*Ru(C<sub>2</sub>H<sub>5</sub>) + *O → *Ru(C<sub>2</sub>H<sub>4</sub>) + *OH on Ru(0001) by harmonic transition-state theory on RPBE//rev-vdW-DF2 => lg(k<sub>f</sub>/s⁻¹) at 200 °C, site-normalised, unit coverages 1.6, lg(k<sub>f</sub>/s⁻¹) at 300 °C, site-normalised, unit coverages 3.5, lg(k<sub>f</sub>/s⁻¹) at 400 °C, site-normalised, unit coverages 4.9, log10 of the reverse rate coefficient in s⁻¹ per surface site at 300 °C, for unit coverages of the reacting species 11.2
interstitial oxygen in amorphous indium zinc oxide (In:Zn = 1:1), at a site where it rests at charge 0 as a peroxide ion, with O bonded to Zn at 1.94 Å, In at 2.22 Å, Zn at 2.38 Å, and O bonded to Zn at 1.95 Å, In at 2.28 Å, Zn at 2.47 Å by HSE06 (remark: a learned potential made the glass; not checked against measurements, and a related check on crystals missed; the RPA puts such levels lower in energy; one site in one model) => charge-state transition level (2-/0) under the CBM 0.50 eV
2H-MoS<sub>2</sub> [P6<sub>3</sub>/mmc], F at the S position by G0W0 from r²SCAN + r²SCAN+rVV10 relaxation energies (remark: a charge may not be stable; a doubtful quasiparticle; not converged with the cell's size; not checked against measurements) => charge-state transition level (-/0) referenced to the VBM 1.30 eV
Si [Fd-3m], ordered alloy with Sb on 1 of 16 Si sites, neutral Si15Sb cell of symmetry F-43m, in shear on (111) along [11-2], other stresses relaxed by r²SCAN => relative volume change at 21% shear strain -1.3 %, relative volume change at 24.5% shear strain -1.9 %, relative volume change at 28% shear strain -2.5 %, relative volume change at 31.5% shear strain -3.3 %, relative volume change at 35% shear strain -4.1 %, relative volume change at 38.5% shear strain -5.0 %
rupture of the silicon–carbon bond of the low-k organosilicate model compound Si(OSiH<sub>3</sub>)(OH)<sub>2</sub>-CH<sub>3</sub> by the HF<sub>2</sub>⁻ anion in an aqueous medium, associative pathway, 3 additional explicit waters, etchant concentration 1 mol/L by PBE0-D3(BJ)/SMD//B3LYP-D4 (remark: this method missed its lab check) => effective activation Gibbs energy at 25 °C (maximum rise above the lowest preceding minimum, reactants included) 158.3 kJ/mol, base-10 logarithm of the per-bond Eyring rate in s⁻¹ at 25 °C and an etchant concentration of 1 mol L⁻¹ -14.9
the gas-phase reaction WOCl4 + SiH4 → W(O)HCl3 + SiH3Cl by ωB97M(2)//PBE0-D3(BJ) (remark: not checked against measurements) => Δ‡H (one step, 298 K, from separated reactants) 77.8 kJ/mol
the intrinsic stacking fault on (1 1 1) with displacement vector 1/6[1 1 -2] in fcc Cu by r²SCAN (remark: not checked against measurements) => stacking fault energy 0.051 J/m²
gas-phase dissociative electron attachment e⁻ + Co(C2Me2)(CO)(NO) → Co(C2Me2)(CO) + NO⁻, C2Me2: 2-butyne by ωB97M-V//ωB97X-D3(BJ) (remark: not checked against measurements; spin-contaminated) => thermodynamic threshold energy at 0 K 1.74 eV
ion-pair production in the gas phase (e + FeCl(CO)<sub>3</sub> → CO⁺ + FeCl(CO)<sub>2</sub>⁻ + e) by B2GP-PLYP-D3(BJ)//ωB97X-D3(BJ) (remark: not checked against measurements; the double hybrid and the other functionals disagree; a ground state's spin is unsure) => thermodynamic threshold energy at 0 K 13.55 eV
gas-phase reaction Hf(OMe)4(NH2Me) → Hf(OMe)4 + MeNH2 by a collision-limit estimate on PBE0-D3(BJ) (remark: not checked against measurements) => log10 of the upper limit to the high-pressure-limit rate constant (s⁻¹) at 200 °C 10.2, log10 of the upper limit to the high-pressure-limit rate constant (s⁻¹) at 300 °C 11.4, log10 of the upper limit to the high-pressure-limit rate constant (s⁻¹) at 400 °C 12.2
t-phase HfO<sub>2</sub> (space group P42/nmc) with 12.5 cation% Y and 12.5 cation% Ta, σ = 0, single SQS configuration, Hf<sub>24</sub>Y<sub>4</sub>Ta<sub>4</sub>O<sub>64</sub> by HSE06 (remark: not checked against measurements; the tetragonal cell is distorted, and is tetragonal only on average) => short lattice constant of the pseudocubic cell 5.093 Å, intermediate axis length of the pseudocubic unit cell 5.106 Å, maximum pseudocubic lattice parameter 5.181 Å
gaseous SnF3(OH), name: trifluoro(hydroxo)tin by ωB97X-D3(BJ) => zero-point energy correction 0.526 eV, lowest harmonic vibrational wavenumber 113 cm^-1, highest harmonic frequency 3876 cm^-1
gas-phase DEA reaction NbFCl + e⁻ → NbF + Cl⁻ by r²SCAN-D4//ωB97X-D3(BJ) (remark: not checked against measurements) => thermodynamic threshold energy at 0 K 1.52 eV
SiO<sub>2</sub> [P3<sub>1</sub>21], α-quartz form, balanced biaxial tensile strain parallel to (0001), with Poisson relaxation along the normal by r²SCAN (remark: past the first instability in r2SCAN) => volume strain ε<sub>V</sub> at 34% in-plane biaxial strain 10.1 %, volume strain ε<sub>V</sub> at 36% in-plane biaxial strain 12.1 %, volume strain ε<sub>V</sub> at 38% in-plane biaxial strain 13.5 %, volume strain ε<sub>V</sub> at 39% in-plane biaxial strain 14.5 %
amorphous phase of In-Ga-Zn-O with 1:3:6 cation stoichiometry, O atom (neighbours Ga at 1.86 Å (which has 4 O), Ga at 1.98 Å (4 O), Zn at 2.06 Å (4 O), Zn at 2.08 Å (4 O); 3.01 Å from the defect) at an O vacancy (charge 0; the missing O was bonded to 2 Ga and 1 Zn; nearest metals Ga at 1.3 Å, Ga at 1.7 Å, Zn at 2.3 Å, Ga at 3.1 Å and Zn at 3.1 Å) by LAK on r²SCAN geometries (remark: such values missed their lab check; a learned potential made the glass) => electric quadrupole coupling constant C_Q of the O-17 nucleus -3.12 MHz, asymmetry parameter η of the electric field gradient tensor 0.29
fluorinated bixbyite In2O3(111), with 3.4 bridging F per nm², etch step *InF2 + HCl(g) → *InF2-Cl + H (on 1 O) (HCl splitting its H-Cl bond), 1.78 nm² cell by HSE06-D3(BJ)//r²SCAN+rVV10 (remark: not checked against measurements) => energy change on forming the product from the separated reactants -1.43 eV